Calculated properties

When L12 trinickel aluminide (-0.8% equibiaxial strain in (001)) is calculated with HSE06, the lowest optical phonon at the zone centre (negative if imaginary) is 215.4 cm⁻¹.

We ran LDA on NbRh2Al [No. 123] (keeping the MoRh2Al lattice) and found that its density of states within about 0.2 eV of the Fermi level is 0.530 states/eV per atom and its mean Fermi velocity is 5.870 10⁵ m/s.

When Mo3Ag [Pm-3n] is calculated with r²SCAN, the density of states within about 0.2 eV of the Fermi level is 0.693 states/eV per atom.

When Hg6S5Te [No. 156] is calculated with Stillinger-Weber (force field), the volume is 26.3 Å³/atom.

When LaGa6Si [No. 123] is calculated with PBEsol, the bulk modulus is 73 GPa.

When Pb3SnSTe3 [No. 160] (uniaxially strained by -1% along [0001]) is calculated with PET-OMAD-S (machine-learned potential), the lowest optical phonon at the zone centre (negative if imaginary) is 35.45 cm⁻¹.

When Sc3N2 [No. 166] is calculated with HSE06, the formation energy is -1.65 eV/atom.

When LaPt2Sn2 [No. 139] is calculated with MS-PBEl, the density of states within about 0.2 eV of the Fermi level is 0.410 states/eV per atom.